Simulation summary

crystal  space group  system  functional  mean outward shift of the defect site's first shell of neighbours [Å]  largest shift of a host atom [Å]
MgMn2Pd5  I4/mmm  neutral Pd vacancy (next to 2 Mg, 4 Mn and 6 Pd), 32-atom cell  DFT (r2SCAN)  -0.034  0.089